cubic scandium oxide (Ia-3, no. 206), vacant oxygen site, total magnetic moment 0 μB for q = 0 and 1 μB for q = -1 by HISS → generalised configuration coordinate offset ΔQ between the 0 and -1 charge states 1.50 amu^½ Å, max. atomic displacement, 0/-1 0.12 Å
monoclinic zirconia (P21/c, no. 14), carbon interstitial defect, total magnetic moment 1 μB for q = -1 and 0 μB for q = -2, metastable configuration at q = -2 by HSE (remark: one charge is never the lowest (negative U)) → generalised configuration coordinate offset ΔQ between the -1 and -2 charge states 2.19 amu^½ Å, max. atomic displacement, -1/-2 0.15 Å
indium phosphide, substitutional platinum on the indium site, total magnetic moment 3 μB for q = 0 and 2 μB for q = -1 by r²SCAN (remark: the spin is unsure) → generalised configuration coordinate offset ΔQ between the 0 and -1 charge states 3.11 amu^½ Å, max. atomic displacement, 0/-1 0.13 Å
hafnium silicate (I41/amd, no. 141), substitutional boron on the silicon site, total magnetic moment 2 μB for q = +1 and 1 μB for q = 0 by r²SCAN (remark: the same atoms are lower as another defect; one charge would lose its carrier to a band) → generalised configuration coordinate offset ΔQ between the +1 and 0 charge states 2.21 amu^½ Å, max. atomic displacement, +1/0 0.08 Å
aluminum nitride, scandium–hydrogen complex (Sc_Al–H_i), total magnetic moment 1 μB for q = 0 and 0 μB for q = -1 by r²SCAN (remark: one charge is never the lowest (negative U)) → generalised configuration coordinate offset ΔQ between the 0 and -1 charge states 1.38 amu^½ Å, max. atomic displacement, 0/-1 0.22 Å
monoclinic gallium oxide, lithium–vacancy complex (Li_Ga–Va_O), Ga site with 4 O neighbours at a mean 1.84 Å and O site with 3 Ga neighbours at a mean 1.91 Å, magnetic moment 2 μ_B at q = +2 and 1 μ_B at q = +1 by HISS → generalised configuration coordinate offset ΔQ between the +2 and +1 charge states 2.67 amu^½ Å, max. atomic displacement, +2/+1 0.18 Å
bixbyite In2O3 (Ia-3), As on O's site, net spin 1 μB at charge +2 and 0 μB at charge +1 by DD-r2SCAN (remark: it has rearranged away from the named sites; one charge is never the lowest (negative U)) → generalised configuration coordinate offset ΔQ between the +2 and +1 charge states 2.69 amu^½ Å, max. atomic displacement, +2/+1 0.12 Å
wurtzite BeO (P63mc), vacancy of O, net spin 1 μB at charge -3 and 0 μB at charge -4, in a metastable form at charge -3 by HSE (remark: one charge is never the lowest (negative U); the same atoms are lower as another defect; an unsure charge correction) → generalised configuration coordinate offset ΔQ between the -3 and -4 charge states 2.56 amu^½ Å, max. atomic displacement, -3/-4 0.72 Å
alpha-alumina (R-3c, no. 167), magnesium–hydrogen complex (Mg_Al–H_i), total magnetic moment 1 μB for q = -1 and 0 μB for q = -2, metastable configuration at q = -1 by r²SCAN (remark: one charge is never the lowest (negative U); the pair isn't bound at some charges) → generalised configuration coordinate offset ΔQ between the -1 and -2 charge states 2.57 amu^½ Å, max. atomic displacement, -1/-2 0.29 Å
rutile TiO2 (P42/mnm), Os on Ti's site, net spin 1 μB at charge +3 and 2 μB at charge +2 by HISS (remark: depends on the cell's size) → generalised configuration coordinate offset ΔQ between the +3 and +2 charge states 1.65 amu^½ Å, max. atomic displacement, +3/+2 0.08 Å
F_i near the a-Al2O3/a-InGaZn4O7 interface, interface 1, 0.3 Å into a-Al2O3, charge +3: bonded to 2 Al, charge -1: bonded to 1 Al + 1 Zn by HSE (remark: one site in one model; a metastable level; the glass itself may hold the carrier; includes a wider rearrangement of the stack; involves a charge at which the stack's own anions bond to each other; the defect moves or rebonds away from this site; not converged with the cell's size; its depth differs with its charge; this method missed its lab check; includes rebonding) → mass-weighted structural difference between the equilibrium geometries in charge states +3 and 0 18.7 amu^½ Å
gallium phosphide, substitutional copper on the gallium site, total magnetic moment 1 μB for q = -1 and 0 μB for q = -2 by HSE → generalised configuration coordinate offset ΔQ between the -1 and -2 charge states 1.73 amu^½ Å, max. atomic displacement, -1/-2 0.07 Å
interstitial Ga near the interface of amorphous SiO2 on amorphous InGaZnO4 (model 2), 2.3 Å into the amorphous SiO2 from interface 2, bonded to 4 O at charge +3, bonded to 1 O at charge +1 by HSE (remark: one site in one model; a metastable level; its depth differs with its charge; this method missed its lab check; includes rebonding) → mass-weighted structural difference between the equilibrium geometries in charge states +2 and +1 22.7 amu^½ Å
gallium nitride, aluminum–vacancy complex (Al_Ga–Va_Ga), total magnetic moment 2 μB for q = +1 and 3 μB for q = 0, metastable configuration at q = +1 by DD-r2SCAN (remark: may be a broken-symmetry spin state; the spin is unsure) → generalised configuration coordinate offset ΔQ between the +1 and 0 charge states 1.63 amu^½ Å, max. atomic displacement, +1/0 0.16 Å
baddeleyite-type hafnium oxide, carbon–tin complex (C_O–Sn_Hf), O site with 4 Hf ligands, mean bond length 2.20 Å, net spin moment 2 μB when the charge is 0 and 1 μB when it is -1, metastable geometry at charge 0 by HISS (remark: one charge is never the lowest (negative U)) → generalised configuration coordinate offset ΔQ between the 0 and -1 charge states 2.67 amu^½ Å, max. atomic displacement, 0/-1 0.11 Å
wurtzite ZnO (P63mc), As on O's site, net spin 1 μB at charge 0 and 0 μB at charge -1 by HSE → generalised configuration coordinate offset ΔQ between the 0 and -1 charge states 2.59 amu^½ Å, max. atomic displacement, 0/-1 0.13 Å